First-principles data

At the HSE level, O-deficient site (V_O) with added N close to the a-HfO2/a-SiO2 interface (distance from interface 1 into the amorphous HfO2: 2.0 Å) (remark: one site in one model; this method missed its lab check) shows a defect level (+2/-1) above EV of a-HfO2 of 1.51 eV. According to HISS, hydrogen interstitial close to the amorphous HfO2/amorphous Al2O3 interface (2.7 Å inside a-HfO2 from interface 1, coordinated by 1 O (q = +1) or 2 Hf (q = -1)) (remark: one site in one model; a metastable level in HSE06; includes a wider rearrangement of the stack; the H stays a proton, with its electrons on the stack's own atoms; its depth differs with its charge; the same calculation in HSE06 missed its lab check) has a defect level (+1/0) above EV of a-HfO2 of 5.69 eV.